First-principles data

cubic Gd$_{3}$Au$_{3}$Bi$_{4}$ (I$\bar{4}$3d, cubic)
functional: r²SCAN
highest magnetic moment on any atom: 7.09 μB
saturation magnetisation μ_0M_s: 0.00 T
energetic preference for ferromagnetism over the lowest-lying alternative ordering: -10 meV per magnetic atom

tetragonal MgCr$_{7}$Rh$_{2}$ (P4/mmm, tetragonal)
functional: r²SCAN
bulk modulus B$_{0}$: 126 GPa

tetragonal ScV$_{2}$H$_{7}$ (P4/nmm, tetragonal)
functional: r²SCAN
mass per unit volume: 3.84 g/cm³
energy relative to competing phases: 46 meV/atom
atomisation energy per atom: 3.34 eV/atom
DOS at E$_{F}$: 0.17 per eV per atom

monoclinic K$_{2}$HgCoF$_{6}$ (C2/m, monoclinic)
functional: r²SCAN
highest magnetic moment on any atom: 2.58 μB
saturation magnetisation μ_0M_s: 0.00 T

monoclinic Li$_{2}$AgF$_{4}$ (C2/c, monoclinic)
functional: r²SCAN
current spin polarization P (maximized over direction): 0.0 %
max. AM spin splitting: 0.00 eV
average AM spin splitting: 0.000 eV
energy of the lowest non-altermagnetic order relative to the lowest altermagnetic order: -2.6 meV per magnetic atom

tetragonal YAg$_{3}$O (P4/nmm, tetragonal)
functional: r²SCAN
mass per unit volume: 7.66 g/cm³
atomisation energy per atom: 4.39 eV/atom
DOS at E$_{F}$: 0.233 per eV per atom

trigonal NdNbB$_{2}$S (P3m1, trigonal)
functional: PBE
heat of formation: -0.88 eV/atom

tetragonal CsICl (I4/mmm, tetragonal)
functional: r2SCAN with spin-orbit coupling
valence-band-edge spin splitting calculated with r²SCAN: 0.000 meV
r2SCAN Rashba coefficient α$_{R}$ at the valence band maximum: 0.00 eV Å
conduction-band-edge spin splitting calculated with r²SCAN: 0.000 meV
r2SCAN Rashba coefficient α$_{R}$ at the CBM: 0.00 eV Å
r2SCAN VBM valley splitting: 0.000 meV